formula; space group; system; theory; remark; result
tetragonal Ta₄RhSn; I422; -; HSE06; -; "near-Fermi-level density of states (DOS, window half-width ≈ 0.2 eV) 0.660 states/eV per atom; C11 207.6 GPa; C12 281.2 GPa; C13 149.8 GPa; C33 348.2 GPa; C44 2.56 GPa"
orthorhombic AuPd₃; Cmmm; pressurized to 3 GPa; r2SCAN; -; "near-Fermi-level density of states (DOS, window half-width ≈ 0.2 eV) 1.384 states/eV per atom; Fermi-surface average of v_F 2.814 10⁵ m/s"
monoclinic W₂Mo₃Ni; Cm; -; HISS; -; near-Fermi-level density of states (DOS, window half-width ≈ 0.2 eV) 0.498 states/eV per atom
tetragonal Fe₃InCd₂; P4/mmm; -; TASK; -; "near-Fermi-level density of states (DOS, window half-width ≈ 0.2 eV) 0.465 states/eV per atom; near-E_F spin polarization -53.57 %; largest single-site spin moment (m_max) 3.128 Bohr magnetons"
tetragonal Ru₃CoPtNi; P4mm; -; r2SCAN; -; "near-Fermi-level density of states (DOS, window half-width ≈ 0.2 eV) 1.147 states/eV per atom; near-E_F spin polarization -3.98 %; largest single-site spin moment (m_max) 1.558 Bohr magnetons"
Mg2ZnAl; P4mm; -; HSEsol; -; "near-Fermi-level density of states (DOS, window half-width ≈ 0.2 eV) 0.278 states/eV per atom; Fermi-surface average of v_F 12.32 10⁵ m/s"
orthorhombic Pd₃S; Cmcm; -; HSE06; -; near-Fermi-level density of states (DOS, window half-width ≈ 0.2 eV) 0.187 states/eV per atom
tetragonal SnTe; I4/mmm; -; LAK; -; "near-Fermi-level density of states (DOS, window half-width ≈ 0.2 eV) 0.201 states/eV per atom; Fermi-surface average of v_F 5.968 10⁵ m/s"
Heusler Ni₂CuSn; -; -; LDA; -; "near-Fermi-level density of states (DOS, window half-width ≈ 0.2 eV) 0.506 states/eV per atom; Fermi-surface average of v_F 6.575 10⁵ m/s"
monoclinic WMo₆; C2/m; under biaxial strain of +1.6% in the (001) plane; r2SCAN; -; "near-Fermi-level density of states (DOS, window half-width ≈ 0.2 eV) 0.587 states/eV per atom; elastic strain energy 10.56 meV per atom; average in-plane stress (tensile positive) 6.735 GPa"
tetragonal LaAu₂Hg₂; I4/mmm; -; WC; -; near-Fermi-level density of states (DOS, window half-width ≈ 0.2 eV) 0.509 states/eV per atom
orthorhombic SnGe₂Pb₂; Imm2; -; PBEsol; -; near-Fermi-level density of states (DOS, window half-width ≈ 0.2 eV) 0.194 states/eV per atom
Ir4CuPd3; Fmm2; -; LDA; -; near-Fermi-level density of states (DOS, window half-width ≈ 0.2 eV) 1.232 states/eV per atom
tetragonal MnCo₂InN; P4/mmm; -; LDA; -; "near-Fermi-level density of states (DOS, window half-width ≈ 0.2 eV) 1.054 states/eV per atom; near-E_F spin polarization -50.35 %; largest single-site spin moment (m_max) 0.591 Bohr magnetons"
AgInSn; C2/m; -2% uniaxial strain along [001]; HSE06; doubtful: it relaxed to a cell whose proportions differ from the given one's by over 8%; "near-Fermi-level density of states (DOS, window half-width ≈ 0.2 eV) 0.396 states/eV per atom; elastic strain energy 1.374 meV per atom; σ (uniaxial, tension positive) -0.804 GPa"
tetragonal Ti₂Co₃Al; P4/mmm; under biaxial strain of -1.5% in the (001) plane; optB88-vdW+SOC; -; "near-Fermi-level density of states (DOS, window half-width ≈ 0.2 eV) 0.836 states/eV per atom; largest single-site spin moment (m_max) 0.807 Bohr magnetons; max. abs. orbital moment on a single atom 0.025 Bohr magnetons"
tetragonal PbHg₄S₅; I4/mmm; pressurized to 2 GPa; SCAN; -; near-Fermi-level density of states (DOS, window half-width ≈ 0.2 eV) 0.278 states/eV per atom
rhombohedral KTiTe₂; R3m; in the KZrTe₂ lattice; LDA; -; "near-Fermi-level density of states (DOS, window half-width ≈ 0.2 eV) 0.721 states/eV per atom; Fermi-surface average of v_F 2.242 10⁵ m/s; near-E_F spin polarization 16.29 %; largest single-site spin moment (m_max) 0.366 Bohr magnetons"
1T-NbSe2; P-3m1; -2.4% uniaxial strain along [11-20]; HSE06+D3(BJ); -; "near-Fermi-level density of states (DOS, window half-width ≈ 0.2 eV) 0.395 states/eV per atom; Fermi-surface average of v_F 6.863 10⁵ m/s; elastic strain energy 5.828 meV per atom; σ (uniaxial, tension positive) -4.016 GPa"
orthorhombic ordered Ti₀.₇₅Hf₀.₂₅C; Cmmm; under biaxial strain of -3% in the (001) plane; LDA; -; near-Fermi-level density of states (DOS, window half-width ≈ 0.2 eV) 0.151 states/eV per atom
monoclinic CrRu₂Rh₆; C2/m; under biaxial strain of +1.2% in the (001) plane; r2SCAN+rVV10; -; "near-Fermi-level density of states (DOS, window half-width ≈ 0.2 eV) 1.071 states/eV per atom; elastic strain energy 7.060 meV per atom; average in-plane stress (tensile positive) 6.794 GPa"
orthorhombic Ta₃Ru₃AgAl; Pmm2; -; r2SCAN+SOC; -; near-Fermi-level density of states (DOS, window half-width ≈ 0.2 eV) 0.679 states/eV per atom
hexagonal Ag₃InSn₂; P6/mmm; -; HSE06; -; near-Fermi-level density of states (DOS, window half-width ≈ 0.2 eV) 0.288 states/eV per atom
hexagonal TiPt₃SiGe; P6̄m2; -; SCAN; -; "near-Fermi-level density of states (DOS, window half-width ≈ 0.2 eV) 0.481 states/eV per atom; near-E_F spin polarization 27.02 %; largest single-site spin moment (m_max) 0.530 Bohr magnetons"
tetragonal Ca₅Au₄Mg; P4/mmm; -; LDA (VWN); -; near-Fermi-level density of states (DOS, window half-width ≈ 0.2 eV) 0.698 states/eV per atom
Ag4Al5; P-1; -; PBEsol; -; near-Fermi-level density of states (DOS, window half-width ≈ 0.2 eV) 0.296 states/eV per atom
hexagonal HfMoN₂; P6̄m2; -2.25% (101̄0) biaxial strain, out-of-plane dimension fixed; LDA; -; near-Fermi-level density of states (DOS, window half-width ≈ 0.2 eV) 0.354 states/eV per atom
tetragonal CaCoAuSi₂; I4̄m2; -; r2SCAN; -; "near-Fermi-level density of states (DOS, window half-width ≈ 0.2 eV) 0.362 states/eV per atom; near-E_F spin polarization 2.36 %; G_H 64.74 GPa; Hill Young's modulus E_H 162.1 GPa; C11 191.1 GPa; C12 45.97 GPa"
monoclinic ZrTi₂PtSi₄; Pm; under biaxial strain of +1.6% in the (001) plane; r2SCAN+rVV10; -; near-Fermi-level density of states (DOS, window half-width ≈ 0.2 eV) 0.480 states/eV per atom
α-Ti; -; -; WC; -; "near-Fermi-level density of states (DOS, window half-width ≈ 0.2 eV) 1.127 states/eV per atom; Fermi-surface average of v_F 2.495 10⁵ m/s"
Ti₂AlC MAX phase; -; uniaxially strained by -2% along [11̄00]; LDA; -; "near-Fermi-level density of states (DOS, window half-width ≈ 0.2 eV) 0.340 states/eV per atom; elastic strain energy 5.357 meV per atom; σ (uniaxial, tension positive) -6.427 GPa"
tetragonal GeSiC; I4̄m2; under biaxial strain of -1.5% in the (001) plane; GFN1-xTB (tight binding); -; "near-Fermi-level density of states (DOS, window half-width ≈ 0.2 eV) 0.073 states/eV per atom; elastic strain energy 5.203 meV per atom; average in-plane stress (tensile positive) -3.529 GPa"